First-principles data

compound  case  method  remark  smallest principal component of the static permittivity tensor  second-largest principal static dielectric constant  largest principal component of the total (electronic + ionic) static dielectric tensor
Ruddlesden-Popper-type Sr4Ti3O10 with lead substituting for 2 of the strontium atoms in 2 formula units  lowest-energy arrangement among those sampled, no residual stress, space group P-1, a ≤ b on the ideal RP lattice, single domain, 0 K, constant-strain conditions  r²SCAN+rVV10 with PBEsol's Born charges and ε∞  this method missed its lab check; functionals disagree on whether it's polar  82.5  261  458